DFT results

| Crystal | Symmetry | Functional | Remark | Enthalpy of mixing ΔH_mix from the Fm-3m end members PbSe and CdSe [meV per atom] |
|---|---|---|---|---|
| CdPbSe2 | C2/m | mBEEF | doubtful: it includes the strain energy of another functional's geometry | 10.30 |